Computed values

We ran PW91 on Al4CuRh (Cmmm, #65) and found that its D(E) averaged from about 0.2 eV below to about 0.2 eV above E_F is 0.404 states/eV per atom.
When BiTiO3 (R3m) is calculated with DFT (PBE), the D(E) averaged from about 0.2 eV below to about 0.2 eV above E_F is 0.666 states/eV per atom.
When In2AlNAs2 (Imm2) is calculated with DFT-LDA, the D(E) averaged from about 0.2 eV below to about 0.2 eV above E_F is 0.089 states/eV per atom.
When WTiCP (R3m, #160) is calculated with DFT (PBEsol), the D(E) averaged from about 0.2 eV below to about 0.2 eV above E_F is 0.523 states/eV per atom and the mean Fermi velocity ⟨v_F⟩ is 3.917 10⁵ m/s.
When B2 RuNb (Pm-3m, #221) is calculated with DFT (PBE), the D(E) averaged from about 0.2 eV below to about 0.2 eV above E_F is 1.548 states/eV per atom and the mean Fermi velocity ⟨v_F⟩ is 3.414 10⁵ m/s.
We ran r2SCAN meta-GGA on B2 VRu (Pm-3m) and found that its D(E) averaged from about 0.2 eV below to about 0.2 eV above E_F is 1.545 states/eV per atom, its mean Fermi velocity ⟨v_F⟩ is 3.133 10⁵ m/s, its polycrystalline shear modulus in the Voigt-Reuss-Hill approximation is 82.89 GPa, its modulus of elasticity (Hill average) is 225.2 GPa, its elastic tensor component C11 is 347.3 GPa and its elastic tensor component C12 is 224.0 GPa.
When InLaN2 (P4/mmm, #123) (at 6 GPa) is calculated with WC, the D(E) averaged from about 0.2 eV below to about 0.2 eV above E_F is 0.313 states/eV per atom and the mean Fermi velocity ⟨v_F⟩ is 3.121 10⁵ m/s.
When Zn4As2S (P4/mmm, #123) is calculated with optB88-vdW, the D(E) averaged from about 0.2 eV below to about 0.2 eV above E_F is 0.276 states/eV per atom.
When iron diantimonide (FeSb2) (Pnnm, #58) is calculated with r2SCAN meta-GGA, the D(E) averaged from about 0.2 eV below to about 0.2 eV above E_F is 0.404 states/eV per atom, the spin polarization near the Fermi level is -57.99 % and the maximum spin magnetic moment on a single atom is 1.461 μ_B.
When Rh3Cu3Al2 (R-3m) (at 4 GPa) is calculated with DFT (PBE), the D(E) averaged from about 0.2 eV below to about 0.2 eV above E_F is 0.733 states/eV per atom.
We ran DFT (PBEsol) on TaN (P63/mmc) (on the lattice of MoN) and found that its D(E) averaged from about 0.2 eV below to about 0.2 eV above E_F is 0.203 states/eV per atom, its polycrystalline shear modulus in the Voigt-Reuss-Hill approximation is 277.6 GPa, its modulus of elasticity (Hill average) is 701.9 GPa, its elastic tensor component C11 is 766.4 GPa, its elastic tensor component C12 is 377.9 GPa and its elastic tensor component C13 is 285.5 GPa. When unstrained TaN (hcp) is measured, the Young's modulus is 575.6 GPa.
When PbSi3Ge4 (P3m1, #156) is calculated with SCAN, the D(E) averaged from about 0.2 eV below to about 0.2 eV above E_F is 0.112 states/eV per atom.